formula & space group & system & theory & remark & harmonic mean of the directional hole effective masses [m_e] \\
\hline
AlPN$_2$ & - & ultrathin sheet, in-plane ε$_{xx}$ = ε$_{yy}$ = +1.6% & PBE+D4 & doubtful & 1.438 \\
trigonal GeSiO$_4$ & P321, No. 150 & (0001) biaxial strain, ε = +2% & DFT (PBE) & doubtful & 2.209 \\